When NaLiCaBr4 [Cm] is calculated with DFT-PBEsol, the formation energy is -1.87 eV/atom.
We ran BLYP on Pb4Se3Te [P21/m] (remark: doubtful: it includes the strain energy of another functional's geometry) and found that its formation energy is -0.58 eV/atom.
We ran hybrid DFT (HSE06) on RhAsS [P213] and found that its formation energy is -0.87 eV/atom.
When AlIn2Si3C3N3 [P31m] is calculated with hybrid DFT (HSE06), the formation energy is -0.37 eV/atom.
We ran DFT-PBEsol on Sc6ZnSb2 [P-62m] and found that its formation energy is -0.61 eV/atom.
When Zr2Ti3Si4 [P21/c] is calculated with DFT-PBEsol, the formation energy is -1.00 eV/atom.
We ran DFT-PBEsol on Ni8Cu3 [C2/m] and found that its formation energy is 0.03 eV/atom.
We ran r2SCAN+SOC on Zr2WSi2 [P4/mbm] and found that its formation energy is -0.78 eV/atom.